First-principles data

At the OFR2 level, hexagonal U3O8 (started as Amm2) shows a max. atomic spin moment ms of 0.717 μB.
At the PBEsol level, Sn2Ru2Sr (I4/mmm) shows an enthalpy of formation of -0.21 eV per atom.